a-InZnO (In:Zn = 5:1), O atom (bonded to 2 In and 1 Zn; 2.92 Å from the defect) at an O vacancy holding two H (charge 0; as two H on metals; the missing O was bonded to 2 In and 1 Zn; nearest metals Zn at 1.9 Å, In at 2.2 Å, In at 2.4 Å, Zn at 3.2 Å and In at 3.4 Å) by HSE06 on r²SCAN geometries (remark: such values missed their lab check; a learned potential made the glass; the structure isn't a minimum in HSE06; the sign means little, as η is near 1) => ¹⁷O quadrupole coupling C_Q (eQV_zz/h) 4.73 MHz
heavily tin-doped BP (F-43m, 2.7×10²¹ dopant atoms/cm³ on 6.25% of the boron sites), periodic dopants in the neutral charge state, lattice vectors of the r2SCAN-relaxed undoped host, spin-orbit effects omitted by HSE06 on r²SCAN geometries (remark: not checked against measurements) => electron–dopant scattering potential (rms matrix element × cell volume) for states 1.39 Å⁻¹ apart and 0.10 eV from the band edge 100 eV Å³